Computed values

- a-HfO$_2$ (6.7 OH/nm²), reaction O-H* + Hf(NMe2)4 → O-Hf(NMe2)3* + HNMe2 (Hf(NMe2)4 = tetrakis(dimethylamido)hafnium) at a full inhibitor layer of butylphosphonic acid (bound by BuPO3H2 + OH* → PC4H10O3* + H2O; 3.3 per nm²), 1.19 nm² cell: rev-vdW-DF2//r²SCAN+rVV10 (remark: not checked against measurements; from a constrained structure, not a true saddle; one patch of a glass that a learned potential made) transition-state level, with the zero of energy at the separated reactants 1.88 eV, activation barrier from the adsorbed state 2.58 eV, ΔE$_{TS}$, inhibited minus uninhibited surface, each at its best site 3.55 eV
- bixbyite In2O3 (Ia-3), interstitial O, charge -1, spin 1/2, about C1 symmetry, nucleus: In with 7 O at 2.15 to 2.42 Å, 2.15 Å from the atom with the most spin: DD-PBE0 on HSE06 geometries (remark: this charge is never the stable one; the isotropic part lacks core polarization) A$_{iso}$(¹¹⁵In) -134 MHz, ¹¹⁵In dipolar hyperfine coupling T (A∥ = A$_{iso}$ + 2T) -4.38 MHz
- c-elemental silicon, Sb$_{\mathrm{Si}}$–C$_{\mathrm{i}}$ pair, charge 0, spin 1/2, about Cs symmetry, nucleus: Si with 4 Si at 2.33 to 2.36 Å, 3.71 Å from the atom with the most spin, mean of 2 alike: PBEsol on HSE06 geometries spin density integrated over the atom's Voronoi cell 0.027 electrons
- elementary step Mo(CH$_2$CHCHCH)* + * → Mo* + CH$_2$CHCHCH* on Mo(110): RPBE//rev-vdW-DF2 reaction barrier measured from the adsorbed reactant 0.51 eV
- amorphous InGaZnO4 of low density (4.75 g/cm³), Ga atom (neighbours O at 1.84, 1.87 and 1.92 Å; H at 1.60 Å; nearest metal Ga at 3.07 Å; 1.6 Å from the defect) at interstitial H (charge -1; as H on metal; nearest metals Ga at 1.6 Å, Zn at 2.1 Å, Ga at 3.2 Å, Zn at 3.4 Å and In at 3.7 Å): HSE06 ΔSCF on r²SCAN geometries (remark: not checked against measurements; a learned potential made the glass; usually not the lowest form at this charge; without the cell's charged background, about 0.2 eV higher per unit of positive charge) Ga 2p chemical shift in binding energy, referenced to the average of all Ga sites in the defect-free film -0.30 eV
- trisilicon tetranitride, recoiling Si atom, β-Si3N4 structure, bonded to 4 N, 182-atom cell at 0 K, kicked about 3° off the line of one of its bonds, towards that neighbour, 3° from pointing at a bonded neighbour, 90° from the c axis, on a line that passes 0.1 Å from the N atom 1.7 Å ahead, one trajectory after a recoil of 22.6 eV: r²SCAN molecular dynamics number of surviving N vacancies 1, number of surviving Si vacancies 0.00, number of surviving interstitials, off-site atoms and antisites 4, number of replacement atoms (excluding antisites) 1, distance between the initial and final positions of the primary knock-on atom (PKA) 0.8 Å
- the gas-phase dissociative electron attachment e⁻ + POF3 → POF2⁻ + F: ωB97M-V//ωB97X-D3(BJ) (remark: not checked against measurements) thermochemical threshold at 0 K 2.69 eV
- CH2CO adsorbed on Pt(111): optB88-vdW//rev-vdW-DF2 (remark: the same calculation in rev-vdW-DF2 missed its lab check) chemisorption or physisorption energy (negative if bound) -1.83 eV, ΔE$_f$ (vs. CH$_4$(g), H$_2$O(g), H$_2$(g)) 1.95 eV